First-principles data

According to HSE06-D3//r2SCAN+rVV10, ZnEt2 adsorbed on bare GaAs(110) (coverage 0.74 per nm², reacted: split into ZnC2H5 (on As) and C2H5 (on Ga), 1 Zn-C bond opened) (remark: the same calculation in r2SCAN+rVV10 missed its lab check; other products may be lower) has a reactive adsorption energy from the gas (negative if exothermic) of -1.84 eV.
At the vdW-DF2 level, MeSH adsorbed on W(110), with half a layer of O in threefold hollows (2×1) (coverage 0.88 per nm², reacted: split into CH3S (on W) and H (on W), 1 S-H bond opened) (remark: not checked against measurements; other products may be lower) shows a reactive adsorption energy from the gas (negative if exothermic) of -1.47 eV.
At the optB88-vdW level, SiMe3F adsorbed on bare C54-TiSi2(001) (coverage 0.64 per nm², reacted: split into SiC3H9 (on Si and Ti) and F (on Ti), 1 Si-F bond opened) (remark: not checked against measurements; the thin slab distorts; the surface is metastable, as it has a lower form; other products may be lower) shows a reactive adsorption energy from the gas (negative if exothermic) of -1.39 eV.
At the rev-vdW-DF2//r2SCAN+rVV10 level, the HF adsorption complex on OH-covered amorphous Al<sub>2</sub>O<sub>3</sub>, with 7.2 OH groups/nm² (coverage 0.90 per nm², reacted: split into F (on Al) and H (on O), 1 F-H bond opened) (remark: not checked against measurements; one small patch, and a learned potential made the glass; the surface is metastable, as it has a lower form; other products may be lower) shows a reactive adsorption energy from the gas (negative if exothermic) of -0.95 eV.
At the rev-vdW-DF2//r2SCAN+rVV10 level, adsorption structure of Si<sub>2</sub>H<sub>6</sub> on bare, non-hydroxylated m-HfO<sub>2</sub>(-111) (coverage 0.76 per nm², reacted: split into SiH3 (on O) and SiH3 (on Hf), 1 Si-Si bond opened) (remark: not checked against measurements; other products may be lower) shows a reactive adsorption energy from the gas (negative if exothermic) of -1.15 eV.
At the r2SCAN+rVV10 level, adsorbed SiBr<sub>4</sub> on bare Ir(111) (coverage 0.98 per nm², reacted: split into SiBr2 (on Ir) and 2 × Br (on Ir), 2 Br-Si bonds opened) (remark: this method missed its lab check; other products may be lower) shows a reactive adsorption energy from the gas (negative if exothermic) of -3.39 eV.
At the r2SCAN+rVV10 level, SiF<sub>4</sub> on a-Si<sub>3</sub>N<sub>4</sub> with 4.3 NH<sub>2</sub> and 4.3 NH per nm² (coverage 0.86 per nm², reacted: split into SiF3 (on N) and F (on Si), 1 Si-F bond opened) (remark: not checked against measurements; one small patch, and a learned potential made the glass; the surface is metastable, as it has a lower form; other products may be lower) shows a reactive adsorption energy from the gas (negative if exothermic) of -1.27 eV.
According to ωB97M-V//r2SCAN+rVV10, InMe3 adsorbed on hydroxylated wurtzite ZnO(0001), with 5.6 bridging OH per nm² (coverage 0.92 per nm², reacted: split into InC2H6 (on O) and CH3 (on Zn), 1 In-C bond opened) (remark: not checked against measurements; the slab has an unscreened polarization field; other products may be lower) has a reactive adsorption energy from the gas (negative if exothermic) of -2.09 eV.
According to r2SCAN+rVV10, adsorbed XeF<sub>2</sub> on TMS-capped α-cristobalite SiO<sub>2</sub>(101), 2.4 O-TMS/nm² and 2.4 OH/nm² (coverage 0.61 per nm², reacted: split into Xe (unbound), F (on Si) and CH3F (with CH3 from the surface, unbound), 2 Xe-F bonds opened) (remark: not checked against measurements; one of several forms of this termination; other products may be lower) has a reactive adsorption energy from the gas (negative if exothermic) of -5.41 eV.
At the r2SCAN+rVV10 level, ZrCl<sub>4</sub> on θ-TaN(0001), clean Ta-terminated slab (coverage 1.12 per nm², reacted: split into ZrCl2 (on Ta) and 2 × Cl (on Ta), 2 Zr-Cl bonds opened) (remark: this method missed its lab check; the surface is metastable, as it has a lower form; other products may be lower) shows a reactive adsorption energy from the gas (negative if exothermic) of -4.70 eV.
According to r2SCAN+rVV10, atomic O adsorbed on GaN(10-10), with one NH2 on each top Ga and one H on each top N (coverage 1.01 per nm², reacted: NOH2 (with NH2 from the surface, on Ga)) (remark: not checked against measurements; other products may be lower) has a reactive adsorption energy from the gas (negative if exothermic) of -3.29 eV.
According to r2SCAN+rVV10, SiF<sub>2</sub>/Si(100)-(2×1)-H (one H bonded to each dimer atom) (coverage 0.85 per nm², reacted: its Si on 2 Si, inserted into a surface bond, and in the surface 1 Si-Si bond opened) (remark: not checked against measurements; other products may be lower) has a reactive adsorption energy from the gas (negative if exothermic) of -1.95 eV.
According to r2SCAN+rVV10, HfCp2Cl2 adsorbed on bare monoclinic WO3(001) (coverage 0.92 per nm², reacted: split into HfC10H10Cl (on O and W) and Cl (on W), 1 Hf-Cl bond opened) (remark: not checked against measurements; other products may be lower) has a reactive adsorption energy from the gas (negative if exothermic) of -1.66 eV.
At the HSE06-D3//r2SCAN+rVV10 level, (3-dimethylaminopropyl)dimethylindium adsorbed on bare amorphous InGaZnO4 (coverage 0.86 per nm², reacted: split into InC6H15N (on O) and CH3 (on In), 1 In-C bond opened) (remark: not checked against measurements; one small patch, and a learned potential made the glass; other products may be lower) shows a reactive adsorption energy from the gas (negative if exothermic) of -2.67 eV.
According to r2SCAN+rVV10, AlMe3 adsorbed on fluorinated anatase TiO2(001), with 4.7 terminal F per nm² (coverage 0.78 per nm², reacted: split into AlCH3 (on F and O) and C2H6 (unbound), 2 Al-C bonds opened and 1 C-C bond formed) (remark: not checked against measurements; electrons probably enter the slab's conduction band, so it's sensitive to the cell and method; the real surface's reconstruction is left out; counts from the monomer, though the vapour can be largely dimers; other products may be lower) has a reactive adsorption energy from the gas (negative if exothermic) of -3.07 eV.
At the rev-vdW-DF2 level, AlMe2(OiPr) adsorbed on bare Ru(0001) (coverage 0.99 per nm², reacted: split into AlC4H10O (on Ru) and CH3 (on Ru), 1 Al-C bond opened) (remark: the same calculation in r2SCAN+rVV10 missed its lab check; counts from the monomer, though the vapour can be largely dimers; other products may be lower) shows a reactive adsorption energy from the gas (negative if exothermic) of -2.75 eV.
At the vdW-DF2 level, TiCl4 adsorbed on bare RuO2(110) (coverage 0.85 per nm², reacted: split into TiCl2 (on O and Ru) and 2 × Cl (on Ru), 2 Ti-Cl bonds opened) (remark: the same calculation in r2SCAN+rVV10 missed its lab check; other products may be lower) shows a reactive adsorption energy from the gas (negative if exothermic) of -2.40 eV.
According to vdW-DF2, Ta(NMe2)5 adsorbed on bare Mo(110) (coverage 0.89 per nm², reacted: split into TaC8H24N4 (on Mo) and C2H6N (on Mo), 1 Ta-N bond opened) (remark: the same calculation in r2SCAN+rVV10 missed its lab check; other products may be lower) has a reactive adsorption energy from the gas (negative if exothermic) of -0.99 eV.
At the rev-vdW-DF2//r2SCAN+rVV10 level, SiH<sub>2</sub>Cl<sub>2</sub> on the bare (110) surface of rutile SnO<sub>2</sub> (coverage 0.78 per nm², reacted: split into SiHCl2 (on O) and H (on O), 1 Si-H bond opened) (remark: not checked against measurements; electrons probably enter the slab's conduction band, so it's sensitive to the cell and method; depends on the slab's thickness; other products may be lower) shows a reactive adsorption energy from the gas (negative if exothermic) of -3.73 eV.
At the ωB97M-V//r2SCAN+rVV10 level, MeCHO adsorbed on bare α-MoO3(010) (coverage 0.77 per nm², reacted: 1 of its C on 1 O, rearranged, and in the adsorbate 1 C-H bond opened and 1 O-H bond formed) (remark: other products may be lower) shows a reactive adsorption energy from the gas (negative if exothermic) of -1.09 eV.
At the HSE06-D3//r2SCAN+rVV10 level, the SiH<sub>2</sub>Cl<sub>2</sub>/Ge(100) adsorption system, bare p(2×2) substrate with buckled dimers (coverage 0.78 per nm², reacted: split into SiH2Cl (on Ge) and Cl (on Ge), 1 Si-Cl bond opened) (remark: the same calculation in r2SCAN+rVV10 missed its lab check; other products may be lower) shows a reactive adsorption energy from the gas (negative if exothermic) of -1.72 eV.
According to HSE06-D3//r2SCAN+rVV10, SiCl<sub>4</sub> on the bare (11-20) face of 4H-SiC (coverage 0.93 per nm², reacted: split into SiCl3 (on C and Si) and Cl (on Si), 1 Si-Cl bond opened) (remark: the same calculation in r2SCAN+rVV10 missed its lab check; other products may be lower) has a reactive adsorption energy from the gas (negative if exothermic) of -3.63 eV.
At the RPBE level, PH<sub>3</sub> adsorbed on the clean RuAl(110) surface (coverage 1.00 per nm², reacted: split into PH (on Ru) and 2 × H (on Ru), 2 P-H bonds opened) (remark: the same calculation in r2SCAN+rVV10 missed its lab check; other products may be lower) shows a reactive adsorption energy from the gas (negative if exothermic) of -2.52 eV.
According to HSE06-D3//r2SCAN+rVV10, H2S adsorbed on hydroxylated bixbyite In2O3(111), with 3.4 bridging OH per nm² (coverage 0.56 per nm², reacted: split into SH (on In) and H (on O), 1 S-H bond opened) (remark: not checked against measurements; other products may be lower) has a reactive adsorption energy from the gas (negative if exothermic) of -1.63 eV.